Calculated properties

compound & space group & functional & remark & result \\
\hline
ordered Ba$_{0.5}$Sr$_{2.5}$Ga$_{2}$ & C2/m & DFT-r2SCAN & metallic, and in good metals electrons carry most of the heat & bulk over shear modulus 1.97; longitudinal sound speed 3.18 km/s; transverse sound speed 1.75 km/s; mean sound speed 1.95 km/s; Debye temperature 176 K; minimum lattice thermal conductivity 0.34 W/(m K) \\
La3Pt2Sn3 & Cmcm & DFT-r2SCAN & - & electrons per atom (filled shells, Sn 5s) 1.4; band centre from the Fermi level (filled shells, Sn 5s) -7.44 eV; electrons per atom (filled shells, Sn 5p) 2.8; band centre from the Fermi level (filled shells, Sn 5p) -2.36 eV \\